[r2SCAN meta-GGA] MgRh3B2 (#191): density of electronic states at εF = 0.17 per eV per atom
[r2SCAN+rVV10 shifted to the HSE06 gap] Tl2TiSb2Se6 (C2/m): refractive index nb at 589 nm = 2.64, refractive index at 589 nm in a direction 8° from the a axis = 2.89, refractive index at 589 nm nearly normal to the ab plane = 4.24
[r2SCAN+U] La2MgCrO6 (#12): main component Vzz of the EFG tensor at La = 11.0 ×10²¹ V/m², ηQ(La) = 0.94, modulus of the lanthanum nuclear quadrupole coupling e²Qq/h = 54.8 MHz, maximum lanthanum nuclear quadrupole resonance (NQR) frequency = 10.6 MHz, main component Vzz of the EFG tensor at Mg = 0.23 ×10²¹ V/m², ηQ(Mg) = 0.86
[r2SCAN meta-GGA] SrPdZn6 (#123): average Bader volume of Sr = 19.3 Å³, average Bader volume of Pd = 20.6 Å³, average Bader volume of Zn = 18.5 Å³
[r2SCAN meta-GGA] Mg5RhAu2In2 (P4/mbm): average Bader volume of Mg = 6.7 Å³, average Bader volume of Rh = 39.0 Å³, average Bader volume of Au = 33.4 Å³, average Bader volume of In = 30.2 Å³
[r2SCAN meta-GGA] Sc5Pd2Pt (#140): average volume per atom = 20 Å^3/atom
[r2SCAN meta-GGA] SrTi2Ir2 (#139): unscreened free-carrier plasma energy ħω_p = 2.89 eV, lowest plasmon frequency = 11.44 eV, αs (opaque sample) = 51 %, daylight transmission at 10 nm thickness = 28 %, energy width ΔE of the hyperbolic window = 0.00 eV, mean ε2 over 800–2500 nm (interband only, no Drude term) = 22
[r2SCAN+rVV10] NaCl-type gadolinium monoantimonide (remark: metallic, and in good metals electrons carry most of the heat): Pugh's ductility index (B/G) = 1.61, longitudinal sound velocity vL = 3.89 km s⁻¹, transverse wave speed cT = 2.27 km s⁻¹, vm = 2.52 km s⁻¹, characteristic Debye temperature Θ = 241 K, minimal lattice thermal conductivity (k_min) = 0.48 W/m·K